{"compound": "Ga₂O₃ in the amorphous state", "system": "O atom (bonded to 3 Ga at 1.84 to 1.90 Å), quenched structure 3, no defects", "method": "HSE06 on r2SCAN geometries", "remark": "such values missed their lab check; a learned potential made the glass", "C_Q (e²qQ/h) of ¹⁷O [MHz]": 5.49}
{"compound": "Ru(0001)-supported Mn6 cluster", "system": "most favorable adsorption geometry found, cluster unreacted with the surface", "method": "r2SCAN+rVV10", "remark": "this method missed its lab check; a larger cell may hold a lower, longer shape; the program warned about an electronic state", "average adatom–adatom binding energy per atom of the cluster, isolated-adatom reference (positive = attractive) [eV]": 0.12, "dissociation energy for loss of one atom as an isolated adatom [eV]": 0.27, "per-atom atomization energy of the supported cluster, to free atoms and the bare surface [eV]": 3.77, "ΔE of fission into supported clusters of size 4 and 2 [eV]": 0.51, "ΔE of fission into supported clusters of size 3 and 3 [eV]": 0.35}
{"compound": "amorphous In-Zn oxide (In:Zn = 2:1)", "system": "Zn atom (bonded to 4 O; 2.33 Å from the defect) at interstitial H (charge -1; as a hydroxyl; nearest metals Zn at 2.3 Å, Zn at 2.5 Å, In at 2.7 Å, In at 2.9 Å and In at 2.9 Å)", "method": "HSE06 on r2SCAN geometries", "remark": "such values missed their lab check; a learned potential made the glass; it may ionize in a larger cell; metals trap two of the electrons, and in HSE06 such forms are almost never as stable as charge +1; includes a lasting rearrangement of the glass", "⁶⁷Zn quadrupolar coupling constant C_Q [MHz]": 38.0}
{"compound": "CH₃C(NH)NH₂/CoAl(110) with mixed Al/Co termination", "method": "RPBE//rev-vdW-DF2", "remark": "the same calculation in rev-vdW-DF2 missed its lab check", "adsorption energy E_ads (negative = bound) [eV]": -0.54, "ΔEf (vs. CH₄(g), NH₃(g), H₂(g)) [eV]": 2.65}
{"compound": "reactant complex of the gas-phase ligand exchange Cu(Me-amd) + SiH2Cl2 → CuCl + SiH2ClN(C(CH3)(NCH3))(CH3)", "system": "singlet; Me-amd: N,N'-dimethylacetamidinate", "method": "PW6B95-D3(BJ)//ωB97X-D3(BJ)", "remark": "not checked against measurements", "relative enthalpy at 298 K (vs. separated reactants) [kJ/mol]": -84.0}
{"compound": "AuCu3-type Pd₃Lu", "system": "after r2SCAN structural relaxation", "method": "LAK", "areal ballistic conductance for transport normal to the (001) plane [×10¹⁵ S/m²]": 0.449, "areal ballistic conductance for transport normal to the (110) plane [×10¹⁵ S/m²]": 0.479, "areal ballistic conductance for transport normal to the (111) plane [×10¹⁵ S/m²]": 0.509}
{"compound": "clean NiSi(010) slab (Miller indices referred to the Pnma cell with b shortest)", "system": "surface Si atom (bonded to 4 Ni and Si, and to C of the adsorbate; 0.1 Å above the adsorbate-free surface's top heavy atom; one of 2 alike) beside intact adsorbed thiophene, surface coverage 0.89 nm⁻²", "method": "r2SCAN on r2SCAN+rVV10 geometries", "remark": "the thin slab distorts; the surface is metastable, as it has a lower form", "ground-state partial charge on Si from Bader analysis [e]": 0.84, "final-state Bader charge of Si, including the core-hole charge [e]": -0.07, "full span of initial-state Si 2p3/2 XPS shifts within the set of like atoms (highest − lowest) [eV]": 0.16}
{"compound": "CNH₂ adsorbed on the Ir (111) facet", "method": "RPBE//rev-vdW-DF2", "remark": "the same calculation in rev-vdW-DF2 missed its lab check", "ΔEf (vs. CH₄(g), NH₃(g), H₂(g)) [eV]": 1.20}
{"compound": "substrate-free HfO₂ film 2 cation layers thick, cut parallel to the (110) plane of the tetragonal P42/nmc crystal", "system": "symmetry-restricted bare slab, Miller indices for a 3.6 × 3.6 × 5.2 Å cell", "method": "one-shot HSE06 on r2SCAN+rVV10 orbitals and geometries", "remark": "not checked against measurements; keeps its phase only while its symmetry is held; the k-mesh can miss a band edge", "average bulk-based EA of the two surfaces [eV]": 2.04}
{"compound": "c-silicon", "system": "iron–boron complex (Feᵢ–B_Si), charge 0, spin 3/2, about C3v symmetry, nucleus: B with 4 Si at 2.07 to 2.13 Å and 1 Fe at 2.26 Å, part of the defect, 2.26 Å from the atom with the most spin", "method": "r2SCAN on HSE06 geometries", "remark": "in a test radical the isotropic part was over 25% off the all-electron value", "¹¹B Fermi contact term A_iso [MHz]": -1.87, "axial part b of the boron-11 hyperfine tensor (where A∥ = a + 2b) [MHz]": 0.81}
{"compound": "F2 adsorbed on bare Co(0001)", "system": "coverage 1.19 per nm², reacted: split into 2 × F (on Co), 1 F-F bond opened", "method": "RPBE", "length of the shortest adsorbate-to-surface F-Co bond [Å]": 2.05}
{"compound": "Sn-doped rutile TiO₂ (3 Sn replacing Ti in 8 formula units)", "system": "one SQS supercell, lattice relaxed at 0 GPa, space group Imm2, axes as in ideal rutile with a ≤ b", "method": "LDA", "remark": "not checked against measurements; functionals give different space groups; the cell is polar, so this may be a frozen ferroelectric's response; undoped rutile TiO2 comes out much too soft; includes local shifts around the defects", "polarization estimated from nominal ionic charges [μC cm⁻²]": 7.5}
{"compound": "the reaction SiI2N(C(CH3)(NCH3))(CH3)* → SiIN(C(CH3)(NCH3))(CH3)* + I* on Ru/Si-terminated CsCl-type RuSi(110)", "method": "optB88-vdW//rev-vdW-DF2", "remark": "the same calculation in rev-vdW-DF2 missed its lab check; the saddle has no imaginary mode on a rigid slab", "forward activation barrier from the adsorbed reactant [eV]": 0.35}
{"compound": "freestanding (001)-oriented ZrO₂ thin film 12 cation layers thick, cut from the ferroelectric orthorhombic Pca2_1 phase", "system": "2 adsorbed H₂O per face in a 27 Å² cell, negative face given 1 H⁺ taken from the positive face, polar direction c", "method": "PBEsol on r2SCAN+rVV10 geometries", "remark": "not checked against measurements", "surface energy γ (mean of both faces, relative to the crystal and free H2O at 0 K) [J m-2]": -0.28, "relative energy ΔE taking the bulk m-phase (P21/c) and isolated H₂O at 0 K as zero [meV per cation]": 13.0, "relative energy of the parent bulk polymorph, referenced to bulk monoclinic P21/c [meV per cation]": 52.3}
{"compound": "non-crystalline Ga-Zn oxide of metal composition Ga:Zn = 5:1", "system": "O atom (bonded to 2 Ga; 3.11 Å from the defect) at interstitial H (charge +1; as a hydroxyl; nearest metals Ga at 2.3 Å, Ga at 2.4 Å, Zn at 2.4 Å, Ga at 2.7 Å and Ga at 2.8 Å)", "method": "r2SCAN", "remark": "not checked against measurements; a learned potential made the glass; without the cell's charged background, about 0.2 eV higher per unit of positive charge; with the core hole its sign may differ", "initial-state O 1s core-level binding energy shift relative to the O average in the defect-free film [eV]": -0.76, "initial-state O 1s core-level binding energy shift relative to the same atom in the defect-free structure [eV]": 0.16}
{"compound": "Rh(cyclo[C(CHCH3)CHCHCHCH])(cod) adsorbed on Rh(111)", "system": "cod: 1,5-cyclooctadiene", "method": "optB88-vdW//rev-vdW-DF2", "remark": "the same calculation in rev-vdW-DF2 missed its lab check; some starts fell apart, so it may be short-lived", "ΔEf (vs. Rh(s), CH₄(g), H₂(g)) [eV]": 12.04}
{"compound": "extra Zn atom in ordinary-density amorphous SiO₂ built by bond switching", "system": "q = +1 e, Fermi level in mid-gap, arithmetic mean over the global-minimum sites of the cells", "method": "PBEsol on r2SCAN geometries", "remark": "not checked against measurements; the glass is a bond-switching model", "formation energy in the Zn-rich limit (bulk Zn reference) [eV]": 2.34, "formation energy with μ_Zn set to the energy of an isolated Zn atom [eV]": 0.76}
{"compound": "amorphous In-Ga-Zn oxide (In:Ga:Zn = 1:1:2)", "system": "O atom (bonded to 1 Ga and 2 Zn; 2.81 Å from the defect) at an O vacancy holding one H (charge -1; as H on metal; the missing O was bonded to 1 In, 1 Ga and 2 Zn; nearest metals Zn at 2.0 Å, Ga at 2.0 Å, In at 2.1 Å, Zn at 2.3 Å and Zn at 3.4 Å)", "method": "LAK on r2SCAN geometries", "remark": "such values missed their lab check; a learned potential made the glass; it may ionize in a larger cell; metals trap two of the electrons, and in HSE06 such forms are almost never as stable as charge +1", "C_Q (e²qQ/h) of ¹⁷O [MHz]": 4.49}
{"compound": "wurtzite AlN with B on 16.7% of the cation sites, with the dopants filling adjacent basal planes in turn", "system": "stress-free, Al40B8N48 cell, uniform polarization reversal through the layered hexagonal structure", "method": "PBEsol", "Psp (half the switching charge along c) [μC cm⁻²]": 144.2}
{"compound": "the gas-phase dissociation LuS⁻ → Lu + S⁻", "method": "ωB97M-V//ωB97X-D3(BJ)", "remark": "not checked against measurements; includes a large, rough spin-orbit shift; an atom's spin-orbit lowering may be too small", "fragmentation energy at 0 K [eV]": 4.86}
{"compound": "gas-phase dissociative electron attachment e⁻ + Fe(CO)4(CNMe) → Fe(CO)3(CNMe)⁻ + CO", "system": "CNMe: methyl isocyanide", "method": "ωB97M-V//ωB97X-D3(BJ)", "remark": "not checked against measurements; the double hybrid and the other functionals disagree", "reaction threshold energy from thermochemistry at 0 K [eV]": -0.01}
{"compound": "HfZrO4", "space_group": "P21", "system": "B on O's site, an ordered alloy, on the 2a site with 2 Zr + 1 Hf + 1 O neighbours at a mean 2.21 Å", "method": "r2SCAN", "d_min(B–O), q = +2 [Å]": 1.46, "boron displacement from the lattice site in the +2 charge state [Å]": 1.37, "d_min(B–O), q = +1 [Å]": 1.49, "boron displacement from the lattice site in the +1 charge state [Å]": 1.27, "d_min(B–O), q = 0 [Å]": 1.50, "boron displacement from the lattice site in the 0 charge state [Å]": 0.97}
{"compound": "w-AlN:Sc with Sc at 8.33% of cation sites", "system": "(0001) film, εxx = εyy = -1%, single SQS cell (Al₄₄Sc₄N₄₈), single ferroelectric domain", "method": "r2SCAN", "remark": "not checked against measurements", "stress-form piezoelectric constant (e33) [C/m2]": 1.47, "stress-form piezoelectric constant (e31) [C/m2]": -0.67, "stress-form piezoelectric constant (e15) [C/m2]": -0.36, "effective piezoelectric stress coefficient e31,f of a clamped film [C/m2]": -1.15}
{"compound": "Al(CH₃)F₂ adsorbed on the W (110) facet", "method": "RPBE//rev-vdW-DF2", "remark": "the same calculation in rev-vdW-DF2 missed its lab check; some starts fell apart, so it may be short-lived", "adsorption energy E_ads (negative = bound) [eV]": -1.11, "formation energy (reference phases: Al(s), CH₄(g), HF(g), H₂(g)) [eV]": -2.99}